{"compound": "β-dimolybdenum nitride", "method": "rVV10", "Mo spin moment [Bohr magnetons]": 0.00}
{"compound": "Mo2S3", "space_group": "P21/m", "method": "r2SCANh", "Mo spin moment [Bohr magnetons]": 0.17}